Computed values

| compound | symmetry | case | functional | remark | result |
|---|---|---|---|---|---|
| Ta3Sb | Pm-3n | - | DFT (r2SCAN) | - | density 15.08 g/cm³; energy above competing phases -7 meV/atom; cohesive energy 6.77 eV/atom; states at Fermi level 0.30 per eV per atom |
| Nd3NSe3 | Pnma | - | hybrid DFT (HSE06) | 4f levels left out | calculated band gap 1.79 eV |
| CdMn4Se8 | F-43m | (100) slab | DFT (r2SCAN) | - | surface energy 0.24 J/m2 |
| Al2GeSe | I-42d | - | G0W0 with the Wannier-Mott model (from r²SCAN) | estimated for the indirect exciton, with the direct one at 2.26 eV, and with the binding by the Wannier-Mott model | calculated optical gap by G0W0 and the Bethe-Salpeter equation 2.07 eV |
| Mn7Pd9 | I4/mmm | (211) surface | DFT (r2SCAN) | - | surface energy 1.81 J/m2 |
| NaSnN | P63mc | - | r²SCAN+rVV10 | - | lattice thermal conductivity along a at 300 K by the Boltzmann equation in r2SCAN 21.30 W/(m K); lattice thermal conductivity along b at 300 K by the Boltzmann equation in r2SCAN 21.30 W/(m K); lattice thermal conductivity along c at 300 K by the Boltzmann equation in r2SCAN 4.56 W/(m K); free path beyond which half of the heat is carried at 300 K by the Boltzmann equation in r2SCAN 44.2 nm; mean lattice thermal conductivity with one isotope of each element at 300 K by the Boltzmann equation in r2SCAN 17.33 W/(m K); share of the heat-carrying phonons' scattering that is by four-phonon collisions at 300 K by the Boltzmann equation in r2SCAN 12.3 % |
| Co2AsTe2 | P63/mmc | - | r²SCAN+rVV10 | - | energy of formation -0.17 eV/atom |
| CaLaGe3 | Fmmm | - | DFT (r2SCAN) | - | bulk modulus 51 GPa |